DFT results

Crystal; Case; Method; Remark; Frozen-atom removal energy (to take neutral fragment of 1 Hf, 1 Cl, 1 O and 2 H far away with every atom frozen) [eV]
amorphous HfO2 with 6.7 OH per nm², then modified (added HCl: 3.3 per nm²); recoil ejection of HfCl(OH2) from the surface, kick along the outward normal to the group fragment of 1 Hf, 1 Cl, 1 O and 2 H as a whole, which has 5 Hf-O bonds to the surface and whose Hf lies 2.37 Å below the highest atom, 1.19 nm² cell at 0 K; RPBE on r2SCAN geometries; "not checked against measurements; a learned potential made the glass"; 17.50